Calculations on the reaction GeH4(g) + Cl* → H* + GeH3Cl(g) (exchange with a surface group; the two bonds swap partners) at a surface Si atom on strained Si0.5Ge0.5(001)-(2×1):Cl, lattice-matched in plane to Si (strain −2.0%) (surface cell area 2.36 nm²) with ωB97M-V//r2SCAN+rVV10 with a CCSD(T) cluster correction (remark: not checked against measurements; one random arrangement of the alloy) yield an adsorption energy before reaction (negative if bound) of -0.14 eV, a reaction energy from separated reactants to separated products of 0.24 eV, a reaction energy excluding product desorption (separated reactants to adsorbed products) of 0.05 eV and an energy needed to release the adsorbed product into the gas phase of 0.19 eV. With r2SCAN + one-dimensional multiphonon theory with HSE06 coupling, we obtain for N_Ge in diamond-cubic germanium (#227) (spin magnetic moments of 1 and 0 μB in charge states 0 and -1, respectively, metastable in charge state 0) (remark: such values missed their lab check badly, and real capture can be far faster) a hole trapping cross-section at 300 K, direct multiphonon mechanism, trap charge -1 before capture of 4.1e-14 cm². With RPBE//r2SCAN+rVV10, we obtain for the reaction CuBr2* → Cu vacancy + CuBr2(g) at a top Cu atom (originally bonded to 4 Cl) on (001) surface of CuCl2 (surface unit cell of 1.67 nm²) (remark: not checked against measurements; a lower magnetic state may exist; its electronic state is in doubt) an energy cost of releasing the etch product from the surface into the gas phase of 0.99 eV. With LAK + Landauer transport, we obtain for the fcc Cu(111) / 7 atomic planes of Ta-terminated rock-salt TaN(111) / 3 atomic planes of bcc Ta(110) / fcc Cu(111) junction (listed from the bottom up, matched at 19:13:14:19 surface cells, strained by up to 3.9%, each crystal's close-packed rows turned from the last one's by 10° then 16° then 7°, the two leads aligned) (remark: the same calculation in r2SCAN missed its lab check on sharp joins of pure metals; an idealized interface) a specific resistance of 3.54 fΩ m², an average electron reflection coefficient of 79.8 % and a specific Landauer conductance (per unit area) of 0.2252 ×10¹⁵ S/m². Calculations on an extra Ru atom in organosilicate glass (SiCOH) with one methyl group to three Si (charge -1, Fermi level at mid-gap, mean over cells' lowest sites) with r²SCAN (remark: not checked against measurements; the glass is a bond-switching model) yield a formation energy in the Ru-rich limit (bulk Ru reference) of 6.00 eV and a formation energy with μ_Ru set to the energy of an isolated Ru atom of -0.27 eV. Calculations on an ordered monolayer of the thiol C2H6S (R-SH → RS* + ½ H2, R = ethyl) on bare Cu(100) with BEEF-vdW on rev-vdW-DF2 geometries (remark: not checked against measurements; without the metal adatoms that real thiolates bind; a small difference, which magnifies errors) yield a differential reaction energy per molecule from 3.94 to 4.51 molecules/nm² (negative = favorable) of -1.2 eV and a differential reaction energy per molecule from 4.51 to 5.26 molecules/nm² (negative = favorable) of -0.4 eV. With LAK on r2SCAN geometries, we obtain for a Ga atom (bonded to 4 O; 3.94 Å from the defect) at an O vacancy holding one H (charge -1; as H on metal; the missing O was bonded to 2 In and 2 Zn; nearest metals Zn at 2.0 Å, Zn at 2.1 Å, In at 2.1 Å, In at 2.3 Å and In at 3.7 Å) in amorphous multicomponent oxide with In, Ga and Zn cations in a mole ratio of 5:1:6 (remark: such values missed their lab check; a learned potential made the glass; metals trap two of the electrons, and in HSE06 such forms are almost never as stable as charge +1; includes a lasting rearrangement of the glass) a ⁷¹Ga quadrupole coupling constant (C_Q) of 13.3 MHz. With transition-state theory on rev-vdW-DF2//r2SCAN+rVV10, we obtain for the reaction N-H* + Ru(EtCp)2 → N-Ru(EtCp)* + EtCpH (Ru(EtCp)2 = bis(ethylcyclopentadienyl)ruthenium) at a full inhibitor layer of pivalic acid (bound by tBuCOOH + NH2* → C5H9O2* + NH3; 3.4 per nm²) on NH2/NH-terminated amorphous Si3N4 (4.3 NH2/nm², 4.3 NH/nm²) (supercell area 1.16 nm², p_gas = 10 Pa) (remark: not checked against measurements; a structure isn't fully relaxed; from a constrained structure, not a true saddle; its edge-sharing tetrahedra may be unusually reactive; one patch of a glass that a learned potential made; the final products' energy is unknown; the slab has a lower form; with estimated vibrations) a log₁₀ of the net reaction rate per surface site (s⁻¹) at 150 °C, side reactions ignored of -111.6, a log₁₀ of the net reaction rate per surface site (s⁻¹) at 250 °C, side reactions ignored of -90.5 and a log₁₀ of the net reaction rate per surface site (s⁻¹) at 350 °C, side reactions ignored of -76.2. Calculations on an H atom (neighbours Ga at 1.68 Å (which has 4 O), In at 2.05 Å (5 O); nearest O at 2.49 and 2.50 Å) at an O vacancy holding two H (charge +1; as two H on metals; the missing O was bonded to 2 In, 1 Ga and 1 Zn; nearest metals Ga at 2.1 Å, In at 2.2 Å, Zn at 2.3 Å, In at 2.5 Å and Zn at 3.2 Å) in am-InGaZnO4 with LAK on r2SCAN geometries (remark: a learned potential made the glass; the structure isn't a minimum in HSE06; this form is never the stable one in HSE06) yield a s contribution to the local spin moment in the PAW sphere of 0.001 electrons. Calculations on Zr5Al4 (P63/mcm) (r2SCAN structure) with PBEsol + Boltzmann transport with a constant mean free path (remark: the same calculation in r2SCAN missed its lab check; so anisotropic that a polycrystal's value can lie far from the mean) yield an ordinary low-field Hall coefficient RH for B ∥ a at 295 K (negative for electrons) of -0.693 ×10⁻¹⁰ m³/C, a weak-field ordinary Hall constant at 295 K for a c-axis field (positive if hole-like) of 11.7 ×10⁻¹⁰ m³/C and a direction-averaged initial slope dρ_H/dB of the ordinary Hall resistivity at 295 K (negative if electron-like) of 3.43 ×10⁻¹⁰ m³/C. With RPBE-D3//r2SCAN+rVV10, we obtain for 3-hexyne adsorbed on amorphous SiO2 with 4.1 F per nm² (coverage 0.69 × 10¹⁴ cm⁻², molecular state) (remark: not checked against measurements; one small patch, and a learned potential made the glass; the surface is metastable, as it has a lower form) an E_slab+ads − E_slab − E_ads,free of -0.58 eV. Calculations on wurtzite ZnO with Na on 4.17% of the cation sites and In on 4.17% of the cation sites (stress-free, one quasi-random Zn44Na2In2O48 cell) with r2SCAN+rVV10 (remark: not checked against measurements) yield a longitudinal bulk acoustic wave velocity along the c axis, open circuit of 6.26 km/s. Calculations on NF3/bixbyite-In2O3(111) (clean surface) (coverage 0.56 per nm², reacted: split into NO (with O from the surface, on O) and 3 × F (on In), 3 F-N bonds opened) with rev-vdW-DF2//r2SCAN+rVV10 (remark: not checked against measurements; other products may be lower) yield an energy of reactive adsorption from the gas phase, negative for exothermic adsorption of -5.80 eV. With HSE06 on r2SCAN+rVV10 geometries, we obtain for rock salt AlN with B on 8.33% of the cation sites (stress-free, one quasi-random Al44B4N48 cell) (remark: the same calculation in r2SCAN+rVV10 missed its lab check) an energy relative to the wurtzite phase of 372.6 meV per formula unit. Calculations on HfI2⁻ formation by electron attachment to gas-phase HfOI2 with loss of a neutral oxygen atom with PBE0-D3(BJ)//ωB97X-D3(BJ) (remark: not checked against measurements) yield a 0 K thermochemical threshold energy of 5.94 eV. Calculations on the gas-phase dissociative ionization e⁻ + ZrF4(OMe2) → ZrF3(OMe2) + F⁺ + 2 e⁻ with PBE0-D3(BJ)//ωB97X-D3(BJ) (remark: not checked against measurements) yield a 0 K thermochemical threshold energy of 24.04 eV. Calculations on the gas-phase ion-pair formation e⁻ + Hf(OEt)3 → Hf(OEt)2⁺ + OEt⁻ + e⁻ with ωB97M-V//ωB97X-D3(BJ) (remark: not checked against measurements) yield a 0 K thermochemical threshold energy of 9.38 eV. With r2SCAN on HSE06 geometries, we obtain for Si_Hf in hafnium dioxide (#29) (charge +1, spin 1/2, about C1 symmetry, nucleus: Hf with 7 O at 2.01 to 2.48 Å, 2.48 Å from the atom with the most spin) (remark: the electron may be partly the host's own) a local spin population from Voronoi analysis of -0.004 electrons. Calculations on a surface Ru atom (bonded to 9 Ru, and to O and C of the adsorbate; 1.2 Å below the adsorbate-free surface's top heavy atom; one of 2 alike) beside reacted Cr(CO)6 (split into C5CrO5 (on Ru) and CO (on Ru)) on Ru(0001), with a quarter layer of O in hcp hollows (2×2) (coverage 0.99 per nm²) with r2SCAN+rVV10 (remark: other products may be lower) yield a smallest bond length d(Ru–Ru) of 2.55 Å, a longest Ru–Ru bond of 2.74 Å, a Ru(surface)-O(adsorbate) bond distance of 2.12 Å and a Ru(surface)-C(adsorbate) bond distance of 2.28 Å. Calculations on a free-standing (111) film of 5 cation layers cut from polar orthorhombic (Pca21) ZrO2 (polar axis c, at -3% biaxial strain, with 1 × (OH⁻ added on the positive face and H⁺ added on the negative face) per 43 Å² cell) with one-shot HSE06 on r2SCAN+rVV10 orbitals and geometries (remark: this method missed its lab check; sensitive to the arrangement of H; the k-mesh can miss a band edge) yield a depth of the bulk valence band maximum below the vacuum level of the positive polar face of 7.38 eV and an ionization energy from the bulk VBM at the negative polar surface of 7.46 eV. With r2SCAN+rVV10, we obtain for a free-standing (111) film of 8 cation layers cut from polar orthorhombic (Pca21) Hf0.5Zr0.5O2 (polar axis c, Hf and Zr in alternate planes, with 4 H2O taken up on each face per 45 Å² cell) (remark: not checked against measurements; some molecules are loosely bound and turn easily; sensitive to the arrangement of H) a difference in vacuum energy level, positively poled face minus negatively poled face of -4.34 eV and an ionization potential change ΔI compared with the bare slab (bulk valence band top to vacuum level, both faces averaged) of -0.60 eV. With rev-vdW-DF2, we obtain for Ag2 on S-deficient monolayer MoS2 (freestanding, one S vacancy per 16 top S sites) (most stable structure located, not reacted with the substrate) (remark: the same calculation in r2SCAN+rVV10 missed its lab check; each separated part has a vacancy of its own; a much lower form may have been missed; a cluster changed between flat and heaped in this method; the flat form isn't level) a cluster binding energy per atom vs. separated adatoms on the surface (positive = bound) of -0.57 eV and a detachment energy of one atom to an isolated adatom of -1.15 eV. With ωB97X-D3(BJ), we obtain for gaseous MoCl2(CO)3⁻ (doublet, anion of: tricarbonyldichloromolybdenum) a ZPE correction of 0.731 eV. With ωB97X-D3(BJ), we obtain for gaseous Te(NMe2)2⁻ (doublet, anion of: bis(dimethylamido)tellurium) a Hirshfeld charge on Te of -0.12 e, a q_Hirshfeld per NMe2 ligand of -0.44 e, an unpaired spin population on tellurium from Hirshfeld analysis of 0.51 and a Hirshfeld spin population on each NMe2 ligand of 0.24. Calculations on Cl solute at the Ir Σ5(310)[001] STGB (fcc) (substituted for Ir, areal solute concentration 1.07 atoms/nm²) with PBEsol + Landauer transport (remark: the same calculation in r2SCAN missed its lab check on pure metals' clean boundaries; may not be converged) yield a change in specific resistance relative to the clean grain boundary of -0.005 fΩ m², a specific resistance of 0.779 fΩ m², an average electron reflection coefficient of 61.6 % and a specific Landauer conductance (per unit area) of 0.7902 ×10¹⁵ S/m². Calculations on CH3CH2CH2(a) → CH3CH2CH(a) + H(a) on the Al-terminated (110) face of Al3Ti with RPBE//rev-vdW-DF2 (remark: not checked against measurements) yield a ΔE_rxn (species adsorbed separately) of 0.53 eV. With scalar-relativistic Hartree-Fock, we obtain for the Li–Tc pair (neutral atoms, isolated) (lowest electronic state found, head-on collision, vs. center-of-mass energy) (remark: not checked against measurements) a minimum approach distance at an energy of 1000 eV of 0.3192 Å and a minimum approach distance at an energy of 3000 eV of 0.1844 Å. Calculations on the gas-phase dissociative ionization e⁻ + SiH2FCl → SiH2Cl⁺ + F + 2 e⁻ with B2GP-PLYP-D3(BJ)//ωB97X-D3(BJ) (remark: not checked against measurements) yield a 0 K thermochemical threshold energy of 14.36 eV. With ωB97M-V//r2SCAN+rVV10, we obtain for the ligand transfer F* + SiCl2(CH3)2 → Cl* + SiFCl(CH3)2, which hands Cl to the added Hf atom (originally bonded to 6 F) on HfF4 (100) with one HfF4 unit added (surface unit cell of 1.52 nm²) (remark: not checked against measurements) an adsorption energy before reaction (negative if bound) of -0.69 eV, a reaction energy from the separated reactants to the separated products of -0.21 eV, an E(adsorbed products) − E(separated reactants) of -1.04 eV and an energy of the desorbed gaseous product relative to its adsorbed state of 0.83 eV. With ωB97X-D3(BJ), we obtain for gaseous Si(CF3)Cl2 (name: dichloro(trifluoromethyl)silicon) a Hirshfeld charge on Si of 0.29 e, a Hirshfeld partial charge of the trifluoromethyl (CF₃) ligand of -0.14 e, a Hirshfeld (stockholder) charge of each Cl atom of -0.08 e, an unpaired spin population on silicon from Hirshfeld analysis of 0.69, a Hirshfeld spin on the CF3 fragment of 0.11 and a spin population (Hirshfeld) of each chlorine atom of 0.10. Calculations on the splitting of surface-bound H2O into adsorbed OH and one hydrogen adatom on the silicon-terminated (112) face of tetragonal MoSi2 precovered with 7.3 oxygen atoms per square nanometer (1.24 nm² surface supercell) with harmonic transition-state theory on optB88-vdW//rev-vdW-DF2 (remark: the same calculation in rev-vdW-DF2 missed its lab check on clean surfaces' barriers; the layer has a lower arrangement that the search missed; the barrier may be too high, as the path starts above the reactants' lowest state; the surface itself rearranges; counts from the reactant's rearranged layer; the top may be too high, as its layer is in a higher form than the reactant's; may include a further rebuilding of the surface; any barrier to entering the layer is left out) yield a log10 of the reactive sticking coefficient at 300 °C, neglecting site blocking by the layer of -2.1. Calculations on an O atom (neighbours Ga at 1.81 Å (which has 3 O), Ga at 1.86 Å (5 O), Zn at 2.00 Å (4 O); 3.15 Å from the defect) at an O vacancy (charge +1; the missing O was bonded to 2 Ga and 1 Zn; nearest metals Ga at 1.6 Å, Ga at 1.8 Å, Zn at 2.5 Å, Ga at 3.4 Å and Zn at 3.5 Å) in amorphous multicomponent oxide with In, Ga and Zn cations in a mole ratio of 1:3:6 with HSE06 on r2SCAN geometries (remark: not checked against measurements; a learned potential made the glass; this form is never the stable one in HSE06) yield a ¹⁷O a_iso of -15.6 MHz, a smallest-magnitude ¹⁷O A-tensor principal component of -3.1 MHz, an oxygen-17 principal hyperfine parameter A of intermediate magnitude of -3.4 MHz and a principal value of A(¹⁷O) with the largest magnitude of -40.2 MHz.